DFT results

Crystal	Theory	Remark	Decadic logarithm of the infinite-pressure rate coefficient in cm³ s⁻¹ molecule⁻¹ for the singlet route at 100 °C	Decadic logarithm of the infinite-pressure rate coefficient in cm³ s⁻¹ molecule⁻¹ for the singlet route at 200 °C	Decadic logarithm of the infinite-pressure rate coefficient in cm³ s⁻¹ molecule⁻¹ for the singlet route at 300 °C	Decadic logarithm of the infinite-pressure rate coefficient in cm³ s⁻¹ molecule⁻¹ for the singlet route at 400 °C
the gas-phase oxygen transfer Ru(C6H6) + N2O → RuO(C6H6) + N2	transition-state theory with Eckart tunneling on PW6B95-D3(BJ)//ωB97X-D3(BJ) (ωB97X-V for some structures)	the same calculation in ωB97M-V missed its lab check on rates; needs a change of spin, so may be far slower; overstated, as the saddle lies below the reactants; a path in another spin may be far faster	-13.5	-13.6	-13.6	-13.6